DFT results

Ge–Si oxidation reaction between HO$_2$⁻ and the Ge(SiH$_3$)(OH)F–SiH$_3$ molecular cluster model of SiGe in aqueous solution, 3 further explicit waters, etchant at 1 mol/L, multistep oxidation; r2SCAN-D4/SMD//B3LYP-D4 (remark: this method missed its lab check; ωB97M-V's barriers for Ge and SiGe are far above those from measured etch rates); overall free-energy barrier ΔG‡ (25 °C, largest climb from the reactants or any earlier minimum, even an off-pathway one) 19.3 kJ/mol; log10 of the per-bond transition state theory rate in s⁻¹ at 25 °C in 1 M etchant 9.4